PBE0-D3(BJ)//ωB97X-D3(BJ) predicts that dissociative electron attachment to gas-phase Se(OH) giving Se⁻ + OH (remark: not checked against measurements) has an Eth (thermochemical, 0 K) of 0.83 eV.
PBE0-D3(BJ)//ωB97X-D3(BJ) gives the gas-phase dissociative electron attachment e⁻ + GeH2(iBu) → GeH(iBu) + H⁻ (remark: not checked against measurements) an Eth (thermochemical, 0 K) of 1.80 eV.
PBE0-D3(BJ)//ωB97X-D3(BJ) predicts that the gas-phase dissociative ionization e⁻ + SiH2(PMe3) → SiH2⁺ + PMe3 + 2 e⁻ (remark: not checked against measurements) has an Eth (thermochemical, 0 K) of 10.83 eV.
CCSD(T)//ωB97X-D3(BJ) predicts that the gas-phase dissociative ionization e⁻ + Te(vinyl)Cl → Te(vinyl) + Cl⁺ + 2 e⁻ (remark: not checked against measurements) has an Eth (thermochemical, 0 K) of 15.47 eV.
PBE0-D3(BJ)//ωB97X-D3(BJ) gives the gas-phase dissociative electron attachment e⁻ + W(vinyl)F5 → WF5 + C2H3⁻ (remark: not checked against measurements) an Eth (thermochemical, 0 K) of 1.86 eV.
r²SCAN-D4//ωB97X-D3(BJ) gives the gas-phase dissociative ionization e⁻ + PH2(NMe2) → PH(NMe2) + H⁺ + 2 e⁻ (remark: not checked against measurements) an Eth (thermochemical, 0 K) of 16.58 eV.
ωB97M-V//ωB97X-D3(BJ) gives the gas-phase dissociative electron attachment e⁻ + SiMe2(SMe) → SiMe(SMe) + CH3⁻ (remark: not checked against measurements) an Eth (thermochemical, 0 K) of 1.99 eV.
PBE0-D3(BJ)//ωB97X-D3(BJ) gives the gas-phase reaction e + Pt(CO)2(PF3) → PF3⁺ + Pt(CO)2 + 2e (remark: not checked against measurements) an Eth (thermochemical, 0 K) of 12.31 eV.